| Crystal | Space group | System | Method | Remark | Formation energy E_f [eV] |
|---|---|---|---|---|---|
| Ba3Zn4Si4 | Immm | V_Zn^0 (3-fold site), relative to the pure elements, supercell of 33 atoms | optPBE-vdW | doubtful: it includes the strain energy of another functional's geometry | 1.25 |
| Co4NiCu3 | R-3m | V_Ni^0, relative to the pure elements, supercell of 32 atoms | DFT (PBEsol) | - | 1.57 |
| B3P2As | Pmm2 | As_B^0 (site 3 of 4), relative to the pure elements, supercell of 24 atoms | PBEsol+D3 | doubtful | 3.82 |
| TiCoSn | P63/mmc | neutral Ti-on-Co antisite, 36-atom cell, from the pure elements | mBEEF | doubtful: it includes the strain energy of another functional's geometry | 0.37 |
| AlNbCN | P3m1 | V_Nb^0 (next to 4 C), relative to the pure elements, supercell of 36 atoms | N12 | doubtful: it includes the strain energy of another functional's geometry | 6.07 |
| HfTi2C | Cmmm | O_i^0, relative to the pure elements, supercell of 36 atoms | DFT (PBEsol) | - | -5.34 |
| LiAg3Br4 | I-42m | V_Ag^0 (site 2 of 2), relative to the pure elements, supercell of 32 atoms | PET-OMAD-S+D3(BJ) (machine-learned potential) | - | 0.26 |
| Pt2Pd | I4/mmm | V_Pd^0, supercell of 27 atoms, under palladium-rich conditions | r2SCAN+SOC | - | 1.14 |
| Pt5AlSn | P4/mmm | V_Pt^0 (11-fold site), relative to the pure elements, supercell of 28 atoms | hybrid DFT (HSE06) | doubtful: it includes the strain energy of another functional's geometry | 1.65 |
| V5Mn6Al | Immm | v_V^0 (site 1 of 3), relative to the pure elements, supercell of 24 atoms | DFT (LDA) | doubtful: it includes the strain energy of another functional's geometry | 4.46 |
| B3N2As | P3m1 | N_i^0, relative to the pure elements, supercell of 48 atoms | r2SCAN+SOC | doubtful: it includes the strain energy of another functional's geometry | 1.94 |
| Nb3Co | Pm-3n | Nb_Co^0, supercell of 32 atoms, under niobium-rich conditions | MS-B86bl | doubtful: it includes the strain energy of another functional's geometry | 0.56 |
| Tl3CoCl5 | I4/mcm | V_Cl^0 (4-fold site), relative to the pure elements, supercell of 36 atoms | DFT (r2SCAN) | - | 2.69 |
| CoIn2O4 | Fd-3m | neutral In vacancy, 28-atom cell, from the pure elements | hybrid DFT (HSE06) | doubtful: it includes the strain energy of another functional's geometry | 6.41 |
| Sr4Mg3 | P6/mmm | O_i^0, supercell of 42 atoms, under magnesium-rich conditions | rev-vdW-DF2 | doubtful: it includes the strain energy of another functional's geometry | -5.73 |
| ordered Sn0.3125Ge0.375Si0.3125 | P3m1 | V_Ge^0 (site 1 of 6), relative to the pure elements, supercell of 64 atoms | DFT (LDA) | doubtful: it includes the strain energy of another functional's geometry | 3.22 |
| SrSi2-type BaSi2 | - | Si_i^0, supercell of 24 atoms, under silicon-rich conditions | rev-vdW-DF2 | doubtful: it includes the strain energy of another functional's geometry | 2.47 |
| Ca3Sc3ZnS8 | R-3m | Zn_Sc^0, relative to the pure elements, supercell of 60 atoms | hybrid DFT (HSE06) | doubtful: it includes the strain energy of another functional's geometry | 3.07 |
| Pt6Ge3Si | C2/m | neutral Ge-on-Pt antisite (next to 3 Ge, 5 Pt and 2 Si), 30-atom cell, from the pure elements | r2SCAN+SOC | doubtful: it includes the strain energy of another functional's geometry | 1.87 |
| TiTaRu4Al2 | P4/mmm | V_Ti^0, relative to the pure elements, supercell of 32 atoms | DFT (LDA) | doubtful: it includes the strain energy of another functional's geometry | 5.65 |
| La5Pd2Ga | Fmmm | V_La^0 (14-fold site), relative to the pure elements, supercell of 32 atoms | hybrid DFT (HSE06) | doubtful: it includes the strain energy of another functional's geometry | 0.85 |
| MgCd2Te3 | P3m1 | Li_i^0, relative to the pure elements, supercell of 36 atoms | r2SCAN+SOC | doubtful: it includes the strain energy of another functional's geometry | 0.45 |
| Ga5Al3P2As6 | Pm | V_Ga^0 (site 2 of 5), relative to the pure elements, supercell of 32 atoms | DFT (LDA) | doubtful: it includes the strain energy of another functional's geometry | 3.50 |
| RbGeO6I | P312 | He_i^0, relative to the pure elements, supercell of 27 atoms | r2SCAN+SOC | - | 0.09 |
| CaZn11 | I41/amd | V_Zn^0 (site 3 of 3), supercell of 24 atoms, under calcium-rich conditions | PET-MAD-S 1.6 (machine-learned potential) | - | 0.61 |
| GaB2As2Sb | Cm | V_As^0, relative to the pure elements, supercell of 30 atoms | hybrid DFT (HSE06) | doubtful: it includes the strain energy of another functional's geometry | 0.76 |
| Nb4GeSe8 | P-1 | neutral Ge-on-Nb antisite (site 1 of 2), 26-atom cell, from the pure elements | SevenNet-l3i5 (machine-learned potential) | doubtful: it includes the strain energy of another functional's geometry | 3.35 |
| TeI4 | P-1 | neutral Li interstitial, 30-atom cell, I-rich | r2SCAN+D3(BJ) | doubtful: it includes the strain energy of another functional's geometry | -1.90 |
| Y3Ir2In4 | P-6 | neutral Y vacancy, 27-atom cell, from the pure elements | GAM | doubtful: it includes the strain energy of another functional's geometry | 3.36 |
| Hf4Zr3C7 | R-3m | V_Zr^0 (site 2 of 2), relative to the pure elements, supercell of 42 atoms | DFT (PBEsol) | - | 9.71 |
| NaAgN2O4 | Fdd2 | V_O^0 (3-fold site), relative to the pure elements, supercell of 32 atoms | WC | doubtful: it includes the strain energy of another functional's geometry | 2.56 |
| MgZn3Si2O8 | C2 | V_Zn^0 (site 2 of 2), relative to the pure elements, supercell of 28 atoms | DFT (LDA) | doubtful: it includes the strain energy of another functional's geometry | 7.07 |